zircon-type HfSiO4, Si-site B, spin state with total moment 1 μB for defect charge 0 and 0 μB for defect charge -1 by DD-r2SCAN (remark: the carrier changes its orbital on the way; from an extrapolated curve; such barriers missed their lab check, and real ones can be far lower) -> ΔE_b for hole capture, q = -1 (classical, from potential energy curves along the configuration coordinate) 0.07 eV
hafnium zirconium oxide HfZrO4 (Pc), pair made of Hf-site Sc and a missing O atom, O site, CN = 2 Hf + 2 Zr, ⟨d⟩ = 2.19 Å, M = 1 μB (q = 0) and 0 μB (q = -1), metastable geometry for q = 0 by DD-r2SCAN (remark: such barriers missed their lab check, and real ones can be far lower) -> classical barrier to electron trapping by the defect in charge state 0, from configuration-coordinate curves 0.26 eV, Marcus activation energy for electron capture by the defect in charge state 0 0.21 eV
monoclinic ZrO2 (P21/c), Zr-site Pd, spin state with total moment 0 μB for defect charge 0 and 1 μB for defect charge -1 by HISS (remark: the host also self-traps holes; such barriers missed their lab check, and real ones can be far lower) -> ΔE_b for hole capture, q = -1 (classical, from potential energy curves along the configuration coordinate) 0.36 eV, Marcus hole-capture barrier, q = -1 0.28 eV
3C-SiC (F-43m), Si-on-C antisite, spin state with total moment 1 μB for defect charge +1 and 0 μB for defect charge 0 by DD-r2SCAN (remark: the carrier changes its orbital on the way; such barriers missed their lab check, and real ones can be far lower) -> classical barrier to electron trapping by the defect in charge state +1, from configuration-coordinate curves 1.60 eV, Marcus activation energy for electron capture by the defect in charge state +1 2.34 eV, Marcus hole-capture barrier, q = 0 0.01 eV
bixbyite In2O3, In-site Cd, In site, CN = 6 (O), d_avg = 2.19 Å, M = 1 μB (q = 0), 0 μB (q = -1) by DD-r2SCAN (remark: such barriers missed their lab check, and real ones can be far lower) -> classical barrier to electron trapping by the defect in charge state 0, from configuration-coordinate curves 0.77 eV, Marcus activation energy for electron capture by the defect in charge state 0 1.06 eV
m-HfO2, pair made of Hf-site W and a missing Hf atom, spin state with total moment 2 μB for defect charge +2 and 1 μB for defect charge +1 by HISS (remark: the same atoms are lower as another defect; the pair isn't bound at some charges; the host also self-traps holes; such barriers missed their lab check, and real ones can be far lower) -> ΔE_b for hole capture, q = +1 (classical, from potential energy curves along the configuration coordinate) 0.00 eV, Marcus hole-capture barrier, q = +1 0.00 eV
wurtzite GaN (P63mc), pair made of N-site O and a missing Ga atom, spin state with total moment 1 μB for defect charge -1 and 0 μB for defect charge -2 by HISS (remark: from an extrapolated curve; such barriers missed their lab check, and real ones can be far lower) -> ΔE_b for hole capture, q = -2 (classical, from potential energy curves along the configuration coordinate) 1.00 eV
wurtzite AlN (P63mc), interstitial N, net spin 1 μB at charge 0 and 0 μB at charge -1 by DFT (r2SCAN) (remark: such barriers missed their lab check, and real ones can be far lower) -> ΔE_b for hole capture, q = -1 (classical, from potential energy curves along the configuration coordinate) 0.58 eV, Marcus hole-capture barrier, q = -1 0.18 eV